Calculated properties

At the MACE-MPA-0 (machine-learned potential) level, Co2Al3 [R-3m] shows an elastic constant C44 of 51.26 GPa, a Poisson's ratio (Hill average) of 0.312, a longitudinal speed of sound in a polycrystal of 6.306 km/s, a transverse speed of sound in a polycrystal of 3.298 km/s and an elastic Debye temperature of 467.6 K.

At the MACE-MPA-0 (machine-learned potential) level, VFe8 [I4/mmm] shows an elastic constant C44 of 118.8 GPa, a highest zone-centre vibration of the computed cell of 253.4 cm⁻¹, a Poisson's ratio (Hill average) of 0.300, a longitudinal speed of sound in a polycrystal of 6.442 km/s, a transverse speed of sound in a polycrystal of 3.444 km/s and an elastic Debye temperature of 500.8 K.

According to SevenNet-l3i5+D3(BJ) (machine-learned potential), Ba2TiSnO6 [P4/mmm] has an elastic constant C44 of 104.3 GPa, a Poisson's ratio (Hill average) of 0.237, a longitudinal speed of sound in a polycrystal of 6.636 km/s, a transverse speed of sound in a polycrystal of 3.895 km/s and an elastic Debye temperature of 538.0 K.

According to PET-OMAD-S (machine-learned potential), ZrTiPd [P4/nmm] (remark: doubtful: it relaxed to a cell whose proportions differ from the given one's by over 8%) has an elastic constant C44 of 58.86 GPa, a Poisson's ratio (Hill average) of 0.338, a longitudinal speed of sound in a polycrystal of 4.924 km/s, a transverse speed of sound in a polycrystal of 2.438 km/s and an elastic Debye temperature of 314.2 K.